Q: What does LDA on r2SCAN+rVV10 geometries give for a freestanding (110)-oriented cubic Fm-3m HfO2 thin film with a thickness of 5 cation layers (bare, held to its symmetry) (remark: not checked against measurements)?
A: The parent-crystal ΔE vs. bulk monoclinic (P21/c) is 166.0 meV per cation.